Computed values

Crystal & Symmetry & Method & Remark & Mixing energy relative to YAgS$_{2}$ and YAgTe$_{2}$ in the P-421m structure [meV per atom] \\
\hline
Ag2 S3 Te1 Y2 & Cm, monoclinic & rSCAN & - & 26.24 \\
Ag2 S1 Te3 Y2 & Cm, monoclinic & hybrid DFT (HSE06) & doubtful: it includes the strain energy of another functional's geometry & 17.15 \\